First-principles data

Co6MgP4 (P-6m2) by DFT (r2SCAN) → mean vibrational wavenumber of the Mg sublattice 236 cm⁻¹, mean vibrational wavenumber of the Co sublattice 230 cm⁻¹, mean vibrational wavenumber of the P sublattice 349 cm⁻¹
wurtsalt ZrZnN2 by DFT (r2SCAN) → mean vibrational wavenumber of the Zn sublattice 163 cm⁻¹, mean vibrational wavenumber of the Zr sublattice 202 cm⁻¹, mean vibrational wavenumber of the N sublattice 497 cm⁻¹
Ru2CaO6 (P-31m) by DFT (r2SCAN) → mean vibrational wavenumber of the Ca sublattice 190 cm⁻¹, mean vibrational wavenumber of the Ru sublattice 248 cm⁻¹, mean vibrational wavenumber of the O sublattice 439 cm⁻¹
ZnTi2C (P63/mmc) by DFT (r2SCAN) → mean vibrational wavenumber of the Ti sublattice 273 cm⁻¹, mean vibrational wavenumber of the Zn sublattice 104 cm⁻¹, mean vibrational wavenumber of the C sublattice 597 cm⁻¹
C10H6Cl6CoN2 (P-4b2) by r2SCAN+rVV10 → mean vibrational wavenumber of the Co sublattice 172 cm⁻¹, mean vibrational wavenumber of the C sublattice 852 cm⁻¹, mean vibrational wavenumber of the N sublattice 735 cm⁻¹, mean vibrational wavenumber of the H sublattice 1670 cm⁻¹, mean vibrational wavenumber of the Cl sublattice 194 cm⁻¹
NbBa3As3O (Pnma) by r2SCAN+rVV10 → mean vibrational wavenumber of the Ba sublattice 87 cm⁻¹, mean vibrational wavenumber of the Nb sublattice 225 cm⁻¹, mean vibrational wavenumber of the As sublattice 137 cm⁻¹, mean vibrational wavenumber of the O sublattice 395 cm⁻¹
ZnMgSeS (R3m) by DFT (r2SCAN) → mean vibrational wavenumber of the Mg sublattice 258 cm⁻¹, mean vibrational wavenumber of the Zn sublattice 145 cm⁻¹, mean vibrational wavenumber of the Se sublattice 154 cm⁻¹, mean vibrational wavenumber of the S sublattice 248 cm⁻¹
MnCs4Se4 (Ccce) by r2SCAN+rVV10 → mean vibrational wavenumber of the Cs sublattice 53 cm⁻¹, mean vibrational wavenumber of the Mn sublattice 221 cm⁻¹, mean vibrational wavenumber of the Se sublattice 97 cm⁻¹
Zn(BF4)2 (C2/c) by r2SCAN+rVV10 → mean vibrational wavenumber of the Zn sublattice 171 cm⁻¹, mean vibrational wavenumber of the B sublattice 893 cm⁻¹, mean vibrational wavenumber of the F sublattice 369 cm⁻¹
defect chalcopyrite Al2HgSe4 (I-4) by DFT (r2SCAN) → mean vibrational wavenumber of the Hg sublattice 60 cm⁻¹, mean vibrational wavenumber of the Al sublattice 309 cm⁻¹, mean vibrational wavenumber of the Se sublattice 147 cm⁻¹
InSe (C2/m) by r2SCAN+rVV10 → mean vibrational wavenumber of the In sublattice 112 cm⁻¹, mean vibrational wavenumber of the Se sublattice 138 cm⁻¹
V2Te2O7F2 (P-1) by r2SCAN+U+rVV10 → mean vibrational wavenumber of the V sublattice 347 cm⁻¹, mean vibrational wavenumber of the Te sublattice 183 cm⁻¹, mean vibrational wavenumber of the O sublattice 440 cm⁻¹, mean vibrational wavenumber of the F sublattice 308 cm⁻¹
Ba4SbAsO (I4mm) by r2SCAN+rVV10 → mean vibrational wavenumber of the Ba sublattice 78 cm⁻¹, mean vibrational wavenumber of the Sb sublattice 83 cm⁻¹, mean vibrational wavenumber of the As sublattice 102 cm⁻¹, mean vibrational wavenumber of the O sublattice 282 cm⁻¹
In2AuAgO4 (P-6m2) by DFT (r2SCAN) → mean vibrational wavenumber of the Ag sublattice 105 cm⁻¹, mean vibrational wavenumber of the Au sublattice 92 cm⁻¹, mean vibrational wavenumber of the In sublattice 173 cm⁻¹, mean vibrational wavenumber of the O sublattice 440 cm⁻¹
MoWSr2O6 (P21/c) by r2SCAN+U → mean vibrational wavenumber of the Sr sublattice 129 cm⁻¹, mean vibrational wavenumber of the W sublattice 192 cm⁻¹, mean vibrational wavenumber of the Mo sublattice 241 cm⁻¹, mean vibrational wavenumber of the O sublattice 410 cm⁻¹
RhCrBr6 (C2) by r2SCAN+U+rVV10 → mean vibrational wavenumber of the Cr sublattice 235 cm⁻¹, mean vibrational wavenumber of the Rh sublattice 196 cm⁻¹, mean vibrational wavenumber of the Br sublattice 132 cm⁻¹
TaAg6F12 (R-3) by DFT (r2SCAN) → mean phonon frequency 190 cm⁻¹, Debye temperature from the mean phonon frequency 365 K, maximum phonon gap 185 cm⁻¹, zero-point energy 35.4 meV per atom, gravimetric heat capacity at constant volume (298 K) 0.406 J g⁻¹ K⁻¹
Bi6O8S (R-3) by DFT (r2SCAN) → mean vibrational wavenumber of the Bi sublattice 101 cm⁻¹, mean vibrational wavenumber of the O sublattice 368 cm⁻¹, mean vibrational wavenumber of the S sublattice 157 cm⁻¹
Au2Mn (I4/mmm) by DFT (r2SCAN) → mean vibrational wavenumber of the Mn sublattice 169 cm⁻¹, mean vibrational wavenumber of the Au sublattice 87 cm⁻¹
PtAgSr2O6 (P21/c) by DFT (r2SCAN) → mean phonon frequency 274 cm⁻¹, Debye temperature from the mean phonon frequency 525 K, maximum phonon gap 9 cm⁻¹, zero-point energy 50.9 meV per atom, gravimetric heat capacity at constant volume (298 K) 0.366 J g⁻¹ K⁻¹
ordered GaAs0.875P0.125 (F-43m) by DFT (r2SCAN) → mean vibrational wavenumber of the Ga sublattice 177 cm⁻¹, mean vibrational wavenumber of the As sublattice 189 cm⁻¹, mean vibrational wavenumber of the P sublattice 302 cm⁻¹
Pt2ScSi (Cmcm) by DFT (r2SCAN) → mean vibrational wavenumber of the Sc sublattice 204 cm⁻¹, mean vibrational wavenumber of the Pt sublattice 107 cm⁻¹, mean vibrational wavenumber of the Si sublattice 331 cm⁻¹
LaNi2Si (R-3m) by DFT (r2SCAN) → mean vibrational wavenumber of the La sublattice 89 cm⁻¹, mean vibrational wavenumber of the Ni sublattice 178 cm⁻¹, mean vibrational wavenumber of the Si sublattice 284 cm⁻¹
Bi2Ni4Zr2HfSb2 (I-42m) by DFT (r2SCAN) → mean vibrational wavenumber of the Hf sublattice 126 cm⁻¹, mean vibrational wavenumber of the Zr sublattice 178 cm⁻¹, mean vibrational wavenumber of the Ni sublattice 193 cm⁻¹, mean vibrational wavenumber of the Bi sublattice 109 cm⁻¹, mean vibrational wavenumber of the Sb sublattice 138 cm⁻¹
Ga2Sr2SiO7 (P21) by DFT (r2SCAN) → mean vibrational wavenumber of the Sr sublattice 134 cm⁻¹, mean vibrational wavenumber of the Ga sublattice 254 cm⁻¹, mean vibrational wavenumber of the Si sublattice 587 cm⁻¹, mean vibrational wavenumber of the O sublattice 464 cm⁻¹
AuRbO (I4/mmm) by DFT (r2SCAN) → mean vibrational wavenumber of the Rb sublattice 84 cm⁻¹, mean vibrational wavenumber of the Au sublattice 94 cm⁻¹, mean vibrational wavenumber of the O sublattice 409 cm⁻¹
Ta3K3Si2O13 (P-62m) by DFT (r2SCAN) → mean vibrational wavenumber of the K sublattice 127 cm⁻¹, mean vibrational wavenumber of the Ta sublattice 181 cm⁻¹, mean vibrational wavenumber of the Si sublattice 611 cm⁻¹, mean vibrational wavenumber of the O sublattice 458 cm⁻¹
MgFeSe2O8 (I-4m2) by r2SCAN+U → mean vibrational wavenumber of the Mg sublattice 212 cm⁻¹, mean vibrational wavenumber of the Fe sublattice 169 cm⁻¹, mean vibrational wavenumber of the Se sublattice 341 cm⁻¹, mean vibrational wavenumber of the O sublattice 446 cm⁻¹
In4Sb2S9 (P-3c1) by DFT (r2SCAN) → mean vibrational wavenumber of the In sublattice 107 cm⁻¹, mean vibrational wavenumber of the Sb sublattice 99 cm⁻¹, mean vibrational wavenumber of the S sublattice 209 cm⁻¹
Ca4As2Te (Fd-3m) by r2SCAN+rVV10 → mean vibrational wavenumber of the Ca sublattice 171 cm⁻¹, mean vibrational wavenumber of the As sublattice 137 cm⁻¹, mean vibrational wavenumber of the Te sublattice 79 cm⁻¹
Fe7Co (P4/mmm) by DFT (r2SCAN) → mean vibrational wavenumber of the Fe sublattice 225 cm⁻¹, mean vibrational wavenumber of the Co sublattice 224 cm⁻¹
CdAg2GeTe2Se2 (Fmm2) by r2SCAN+rVV10 → mean vibrational wavenumber of the Ag sublattice 78 cm⁻¹, mean vibrational wavenumber of the Cd sublattice 88 cm⁻¹, mean vibrational wavenumber of the Ge sublattice 183 cm⁻¹, mean vibrational wavenumber of the Te sublattice 110 cm⁻¹, mean vibrational wavenumber of the Se sublattice 144 cm⁻¹